Simulation summary

According to GGA-PBEsol, FeIr7 (Fm-3m, No. 225) (P = 5 GPa) (remark: not the ground state) has a lowest optical phonon at the zone centre (negative if imaginary) of 82.98 cm⁻¹.
At the r²SCAN level, Cs2TiBr5I (I4mm, No. 107) ((110)-plane biaxial strain: +1%) shows a volume of 37.3 Å³ per atom.
According to PET-OMat-S (machine-learned potential), L12 Pt3In has a lowest optical phonon at the zone centre (negative if imaginary) of 93.36 cm⁻¹.
At the r²SCAN level, Mo2Cr3Fe (R-3m, No. 166) (P = 8 GPa) shows a calculated band gap of 0.00 eV.
At the MACE-MPA-0 (machine-learned potential) level, MgGa2SiO6 (R3, No. 146) shows a volume of 9.5 Å³ per atom.
According to DSH, CsZnP (P-6m2, No. 187) has a calculated band gap of 1.51 eV.
At the WC level, CuAl3 (Pm-3n, No. 223) shows a density of states within about 0.2 eV of the Fermi level of 0.395 states/eV per atom.
According to GGA-PBEsol, Li2SrO2 (P-3m1) has a calculated band gap of 4.20 eV.
According to PET-OMat-S (machine-learned potential), Ti4VC4 (I4/m) has a shear modulus (Hill average) of 140.4 GPa, a Young's modulus (Hill average) of 341.8 GPa, an elastic constant C11 of 393.6 GPa, an elastic constant C12 of 95.69 GPa, an elastic constant C13 of 100.5 GPa and an elastic constant C33 of 433.5 GPa.
According to HSE, Zn4SSe3 (I-42m, No. 121) has a calculated band gap of 2.62 eV.
At the N12-SX level, GaAlNAs (P2221, No. 17) (remark: doubtful: the average over energy may be far from the value at the Fermi level itself, and can even change the other way) shows a density of states within about 0.2 eV of the Fermi level of 0.074 states/eV per atom.
At the r2SCAN+D3(BJ)-ATM+SOC level, Au5Sn (R32, No. 155) (uniaxially strained by +1.5% along [0001]) shows a density of states within about 0.2 eV of the Fermi level of 0.256 states/eV per atom.
According to HISS, Zr3Ti3Al2Si (P-62m, No. 189) has a density of states within about 0.2 eV of the Fermi level of 0.519 states/eV per atom.
According to r2SCAN+SOC, Ti3TaZn2 (P-3m1, No. 164) has a volume of 16.0 Å³ per atom.
At the SCAN+rVV10 level, Sc4SiGeS2 (I-4m2, No. 119) shows a formation energy of -1.52 eV per atom.
At the r²SCAN level, CsTlIn2Br4 (P2/m, No. 10) (remark: doubtful) shows an electron effective mass of 0.41 electron masses.
At the HISS+SOC level, Cu4SSeTe2 (P3m1, No. 156) ((10-10)-plane biaxial strain: +2%) shows a density of states within about 0.2 eV of the Fermi level of 0.560 states/eV per atom.
At the PET-OMAD-S (machine-learned potential) level, Hf2Nb3Pt (R-3m) (remark: without LO-TO splitting) shows a highest zone-center phonon of 275 cm⁻¹.
According to HSE, Sr2CdSn3 (Cm) has a bulk modulus of 37 GPa.
According to rVV10, SrCu4P2 (R-3m) has a formation energy of -0.37 eV per atom.
According to DFT-LDA, TiMo3S2Se6 (P3m1) has a density of states within about 0.4 eV of the Fermi level of 0.162 states/eV per atom.
At the PET-MAD-S 1.6 (machine-learned potential) level, Ca3NSb (P63/mmc, No. 194) shows a formation energy of -1.22 eV per atom.
According to HSE, Lu4Cu4O4SSe3 (P4mm, No. 99) has a calculated band gap of 2.45 eV.
At the DFT-LDA level, Ta4GaGe (I422, No. 97) shows a density of states within about 0.4 eV of the Fermi level of 0.599 states/eV per atom.